{"compound": "initially bare amorphous HfO2, with O replaced by 2 F at 7.5 per nm²", "system": "recoil ejection of HfF5 from the surface, collective kick of the HfF5 unit (shared ligands in) along the surface normal, outward, 2 Hf–F and 4 F–Hf bonds to the surface, Hf at −1.82 Å relative to the highest atom, 1.19 nm² cell, 0 K, one 16.5 eV trajectory", "method": "r²SCAN molecular dynamics", "remark": "may be off, as the trajectory didn't conserve energy well; a learned potential made the glass", "kinetic energy of the HfF5 along the normal (at 144.4 fs) [eV]": 5.30, "kinetic energy of the HfF5 along the normal (at 170.65 fs) [eV]": 4.98, "kinetic energy of the HfF5 along the normal (at 196.11 fs) [eV]": 4.78, "kinetic energy of the HfF5 along the normal (at 224.36 fs) [eV]": 4.53}
{"compound": "amorphous InGaZnO4", "system": "Zn atom (with a share of the trapped electrons; neighbours O at 1.92, 1.99 and 2.04 Å; nearest metal Zn at 2.47 Å; 1.81 Å from the defect) at an O vacancy with one H 2.7 Å away (charge -1; as H on metal; the missing O was bonded to 1 In and 2 Zn; the metals nearest to the vacant site are Zn at 1.2 Å, Zn at 1.8 Å, In at 2.3 Å, Ga at 2.9 Å and Ga at 2.9 Å)", "method": "r²SCAN ΔSCF", "remark": "not checked against measurements; a learned potential made the glass; metals trap two of the electrons, and in HSE06 such forms are almost never as stable as charge +1; without the cell's charged background, about 0.2 eV higher per unit of positive charge", "core-level Zn 2p binding-energy shift (relative to its element's mean in the defect-free film) [eV]": -0.41}
{"compound": "ruthenium (Ru)", "space_group": "#194", "system": "random substitution of ruthenium by silver, defect-to-lattice-site ratio 12.0:100, frozen ions, orientationally averaged", "method": "PBEsol + Kubo-Greenwood", "residual resistivity [μΩ cm]": 49.0, "residual resistivity per defect concentration [μΩ cm per % of sites]": 4.1}
{"compound": "In-Ga-Zn oxide (amorphous, 1:3:6 metal atomic ratio)", "system": "O atom (bonded to 4 Zn; 3.46 Å from the defect) at interstitial H (charge -1; as a hydroxyl; nearest metals Zn at 2.6 Å, Zn at 2.6 Å, Zn at 2.6 Å, Ga at 2.7 Å and Zn at 2.7 Å)", "method": "r²SCAN", "remark": "not checked against measurements; a learned potential made the glass; metals trap two of the electrons, and in HSE06 such forms are almost never as stable as charge +1; includes a lasting rearrangement of the glass; without the cell's charged background, about 0.2 eV higher per unit of positive charge; with the core hole its sign may differ", "initial-state O 1s binding-energy shift (relative to its element's mean in the defect-free film) [eV]": -0.12, "initial-state O 1s binding-energy shift (relative to the same atom without the defect) [eV]": -0.65}
{"compound": "In-Ga-Zn oxide (amorphous, 3:1:1 metal atomic ratio)", "system": "In atom (bonded to 5 O at 2.08 to 2.30 Å), melt-quench model no. 5, without defects", "method": "r²SCAN with semicore states", "remark": "such values missed their lab check, which had only other elements; a learned potential made the glass", "quadrupole coupling C_Q of ¹¹⁵In [MHz]": -153}
{"compound": "amorphous ternary oxide containing gallium and zinc in a mole ratio of 1 to 1", "system": "Ga atom (bonded to 4 O; 3.70 Å from the defect) at an O vacancy (charge +2; the missing O was bonded to 1 Ga and 3 Zn; nearest metals Ga at 2.2 Å, Zn at 2.7 Å, Zn at 2.8 Å, Zn at 2.8 Å and Zn at 3.1 Å)", "method": "HSE06 on r²SCAN geometries", "remark": "such values missed their lab check; a learned potential made the glass; includes a lasting rearrangement of the glass", "quadrupole coupling C_Q of ⁷¹Ga [MHz]": -15.0}
{"compound": "Ti2AlC", "space_group": "P63/mmc", "system": "Sb migration by the vacancy mechanism, on Al's site, paired with a vacancy of Al", "method": "r²SCAN", "Bader charge of Sb (in the lowest state) [e]": -1.43, "magnetic moment of Sb (in the lowest state) [μB]": 0, "relaxation volume (in the lowest state) [Å³]": 2.6, "shortest Sb-Ti distance (in the lowest state) [Å]": 2.84, "shortest Sb-Al distance (in the lowest state) [Å]": 3.15}
{"compound": "isolated TiO2(100) slab of 8 cation layers cleaved from bulk anatase (I41/amd)", "system": "2×1 slab, both faces treated alike, 2 × (2 N substituting 3 O) per face, per 72 Å² cell", "method": "r²SCAN+rVV10", "remark": "not checked against measurements", "surface energy (mean of both faces, relative to the crystal and free NH3 and H2O at 0 K) [J/m²]": 3.2, "energy change from the bare film (per 3 O replaced by 2 N, taking up NH3 and giving off H2O, negative if favorable) [eV]": 4.950, "magnitude of the difference between its faces' vacuum levels [eV]": 0.00, "change in ionisation energy from the bare film (from the bulk band edge, mean of both faces) [eV]": -0.65}
{"compound": "CH3O(ads) on Mo(321) with an initial acetylacetonate coverage of 1.8 per nm²", "system": "1.67 nm² cell, acac: acetylacetonate", "method": "rev-vdW-DF2", "remark": "the layer has a lower arrangement that the search missed", "net Bader charge on the adsorbate [e]": -0.60, "work function change on adsorption [eV]": -0.09, "highest harmonic wavenumber of the adsorbate [cm-1]": 2985}
{"compound": "clean vicinal Si(001)-2×1 with rebonded SB steps", "system": "reaction C2H2(g) → C2H2* (addition to dangling bonds; one C atom bonds to each site) at two neighbouring rebonded atoms at a step's foot (bare Si and bare Si), 4.73 nm² supercell", "method": "transition-state theory on r²SCAN+rVV10", "remark": "this method missed its lab check on barriers; a barrierless path may exist; a higher saddle may lie on the way; a lower path may exist; a structure isn't fully relaxed; the saddle may be that of another motion; the steps were kept buckled, though a level form with spins is lower in some methods; the surface has already gained unpaired spins", "log10 of the rate constant of crossing the barrier in s⁻¹ (from the adsorbed state, 400 °C)": -2.2, "log10 of the rate constant of crossing the barrier in s⁻¹ (from the adsorbed state, 600 °C)": 1.7, "log10 of the rate constant of crossing the barrier in s⁻¹ (from the adsorbed state, 800 °C)": 4.2, "log10 of the rate constant of crossing the barrier in s⁻¹ (from the adsorbed state, 1000 °C)": 5.9}
{"compound": "Q³ α-cristobalite SiO2(101) surface (4.9 SiOH nm⁻²)", "system": "band of the bend of OH bonded to Hf and Ti (one mode per cell) at the reacting site after the step Hf-O-H* + TiCl4 → Hf-O-TiCl3* + HCl (earlier: HfCl4 binds at O-H and loses Cl as HCl, then H2O replaces the grafted group's Cl with OH, releasing HCl (three times)), 1.6 nm² surface cell", "method": "r²SCAN+rVV10", "remark": "such values missed their lab check in r2SCAN+rVV10; the product may have lower forms", "harmonic wavenumber [cm-1]": 769}
{"compound": "β-Si3N4(0001) with 6.0 NH2/nm² and 6.0 NH/nm²", "system": "band of the N-H stretch of weakly hydrogen-bonded NH bonded to two Si (3 modes per cell) at the reacting site before the step N-H* + HfCl4 → N-HfCl3* + HCl, 1.5 nm² surface cell", "method": "r²SCAN+rVV10", "mean length of the stretching bonds [Å]": 1.021, "Cartesian force constant between the bond's two atoms (along the bond) [eV/Å²]": 38.1, "hydrogen-bond length from H to N [Å]": 2.24}
{"compound": "bare Cu(100)", "system": "ordered monolayer of the alkyne C12H5F17 (R-C≡CH → RCC* + ½ H2, R = 1H,1H,2H,2H-perfluorodecyl), 2.63 molecules per nm², 1 per cell", "method": "optB88-vdW on rev-vdW-DF2 geometries", "remark": "not checked against measurements; noisy by about 0.05 eV", "work function of the uncoated surface [eV]": 4.83}
{"compound": "clean Ir(111)", "system": "ordered monolayer of the carboxylic acid C9H18O2 (R-COOH → RCOO* + ½ H2, R = octyl), packing density 4.49 molecules/nm², 2 per supercell", "method": "rev-vdW-DF2", "number of gauche bonds in the tails [per cell]": 0, "mean number of bonds to the surface [per molecule]": 2, "mean bond length from the molecule's O to the surface's Ir [Å]": 2.11}
{"compound": "o-Hf0.5Zr0.5O2(100) on a-SiO2", "system": "Zr atom (bonded to 1 H at 2.00 Å and 6 O at 2.05 to 2.21 Å; bonded to the added H; 1.6 Å into the orthorhombic Hf0.5Zr0.5O2 from the interface) at an O vacancy with added H (charge +1; 0.8 Å into the orthorhombic Hf0.5Zr0.5O2 from the interface) in a stack", "method": "PBEsol ΔSCF on HSE06 geometries", "remark": "atoms' shifts narrowly missed their lab check; one small model of the interface; the alloy is an ordered stand-in", "core-level Zr 3d binding-energy shift (relative to the same atom without the defect) [eV]": 0.48, "initial-state part of the Zr 3d shift (relative to the same atom without the defect) [eV]": 0.63, "final-state (screening) part of the Zr 3d shift (relative to the same atom without the defect) [eV]": -0.15}
{"compound": "monoclinic HfO2(001) on amorphous SiO2", "system": "O atom (bonded to 4 Hf at 2.08 to 2.22 Å; 2.6 Å from the defect's centre; 2.4 Å into the monoclinic HfO2 from the interface) at an O vacancy (charge -2; 3.4 Å into the monoclinic HfO2 from the interface) in a stack", "method": "HSE", "remark": "one small model of the interface", "intrinsic-atomic-orbital (IAO) charge of O (ground state) [e]": -0.74}